Computed values

Task: estimate the r²SCAN+rVV10//rev-vdW-DF2 result for Al(CH₃)₃(ads) on Mo(321) (remark: the same calculation in rev-vdW-DF2 missed its lab check; some starts fell apart, so it may be short-lived).
Answer: adsorbate binding energy (negative = attractive) -2.84 eV and formation energy with Al(s), CH₄(g) and H₂(g) as reference states -0.66 eV